Simulation summary

HSE06 gives palladium on the aluminum site in w-AlN (charge -2, spin 1/2, about Cs symmetry, nucleus: Al with 4 N at 1.81 to 1.91 Å, 3.2 Å from the atom with the most spin) a quadrupole coupling constant CQ(²⁷Al) of -6.47 MHz, an electric field gradient asymmetry parameter of 0.02, a local spin population from Voronoi analysis of 0.002 electrons and an integrated d spin density inside the atomic PAW sphere of 0.001 electrons.
r2SCAN predicts that a Si dangling bond (backed by two C and one O) near the interface of SiO2 on 3C-SiC(001) (0.7 Å into the 3C-SiC from interface 1, total charge 0, reaction: Si• + H2 → Si-H + H) (remark: one path at one site in one model; the same calculation in HSE06 missed its lab check) has a forward energy barrier of 0.69 eV.
HISS gives V_O defect in the interface region of a-La₂O₃ on a-SiO₂ (at a depth of 1.8 Å in amorphous La₂O₃ from interface 1, 4-fold coordinated by La) (remark: one site in one model; a metastable level in HSE06; the glass itself may hold the carrier; a nearby site is lower; a lower state of another sort isn't counted; the same calculation in HSE06 missed its lab check) a (+1/0) charge transition level above the a-La₂O₃ VBM of 4.72 eV.
rev-vdW-DF2 predicts that a 5-layer WSe₂ slab with layer sequence AbA, CaC, BcB, CaC, AcA, listed from the bottom (site order: bottom to top, uppercase = anion) (remark: not checked against measurements; sensitive to the choice of valence shells) has a layer-layer binding energy per vdW interface of 22.63 meV/Å².
r2SCAN ΔSCF on r2SCAN+rVV10 geometries predicts that an N atom (bonded to N, and to Co of the surface) of intact adsorbed N2 on Co(0001) (clean surface) (areal coverage of 1.19 per square nanometer) (remark: not checked against measurements) has a N 1s XPS BE shift (ref. N bonded to N in N₂ gas, adsorbate-free surface WF added) of -4.75 eV, an initial-state component of the N 1s binding-energy shift with respect to N bonded to one other N in the free N₂ molecule (vacuum-referenced by adding the adsorbate-free surface's work function) of 0.88 eV and a final-state part of ΔBE(N 1s) vs. N bonded to N in N₂(g) (work function Φ of the adsorbate-free surface added) of -5.63 eV.
r2SCAN on HSE06 geometries predicts that nitrogen on the oxygen site neighboring a hydrogen interstitial in periclase (MgO) (charge -1, spin 1/2, about Cs symmetry, nucleus: O with 1 H at 1.92 Å and 6 Mg at 2.04 to 2.25 Å, 1.92 Å from the atom with the most spin) (remark: this charge is never the stable one) has a ¹⁷O CQ of -0.43 MHz and a local spin population from Voronoi analysis of 0.116 electrons.
r2SCAN+rVV10 predicts that RuO₄ adsorbed on the clean Pd(111) surface (molecularly adsorbed at 0.95 per nm²) has a shortest O-Pd bond length between adsorbate and surface of 2.03 Å and a largest change in Ru–O bond distance upon adsorption of 0.091 Å.
r2SCAN+rVV10 predicts that the band of the torsion of OH bonded to Si (one mode per cell) at the reacting site before the step O-HfBr3* + NH3 → O-HfBr2(NH2)* + HBr (earlier: HfBr4 binds at O-H and loses Br as HBr) on α-cristobalite SiO₂(101) surface with 4.9 single silanol groups per nm² (supercell cross-section 1.6 nm²) (remark: such values missed their lab check in r2SCAN+rVV10) has a harmonic wavenumber of 489 cm⁻¹ and a harmonic wavenumber after deuteration (H → D) of 351 cm⁻¹.